* Cu1 Pd2 in No. 63, P = 8 GPa: WC density of states within about 0.2 eV of the Fermi energy 0.897 states/eV per atom
* Hg1 Pb1 S1 Te1 in No. 160, P = 2 GPa: DFT-LDA average volume per atom 30.8 Å³ per atom
* Nb₂AlC MAX phase in No. 194, P = 12 GPa: DFT-LDA density of states within about 0.2 eV of the Fermi energy 0.357 states/eV per atom
* GaBNP in P3m1: DFT-LDA (remark: doubtful: it includes the strain energy of another functional's geometry) heat of formation -0.46 eV/atom
* Pd2SiGe in P21: GGA-PBE density of states within about 0.2 eV of the Fermi energy 0.306 states/eV per atom
* rhombohedral Bi2Se3 in R-3m, +2% biaxial strain in the (0001) plane, other dimensions held: r2SCAN+rVV10 computed smallest direct gap 0.376 eV [experiment: unstrained Bi2Se3 (tetradymite, R-3m): band gap = 0.27 eV (298 K)]
* Ag1 Na1 S1 in No. 139: HSE06@PBE computed smallest direct gap 3.538 eV
* wurtzite AlP in No. 186: GGA-PBE (remark: without LO-TO splitting) maximum zone-center phonon frequency (no LO-TO splitting) 425 1/cm
* Sb4 Se3 Te3 in No. 2, +2% (001) biaxial strain, out-of-plane dimension fixed: r2SCAN+D3(BJ) nearest-neighbor distance averaged over all atoms 2.889 Å, shortest Se–neighbor distance in the first coordination shell 2.773 Å, largest Se–ligand distance in the first coordination shell 3.168 Å
* TiMoN2 in Cc, +1.5% biaxial strain in the (100) plane: GGA-PBEsol density of states within about 0.4 eV of the Fermi energy 0.376 states/eV per atom, ΔE vs. the undeformed cell 9.120 meV/atom, average of the two in-plane principal stresses (tension taken as positive) 10.37 GPa
* Ba2 Cu1 Te3 in No. 174, P = 4 GPa: GGA-PBEsol average volume per atom 40.5 Å³ per atom
* S2 Sc1 Ta1 in No. 164, (11-20) in-plane biaxial strain of +3%: GGA-PBE average volume per atom 16.9 Å³ per atom